Q: What does LAK give for PtS2Se2Ti in P-3m1?
A: The average DOS within approximately ±0.2 eV of the Fermi level is 0.129 states/eV per atom.

Task: estimate the r²SCAN+D3(BJ) result for Ga3In3S2Se4 in Cm (-3% uniaxial strain along [100]).
Answer: volume per atom 25.6 Å³/atom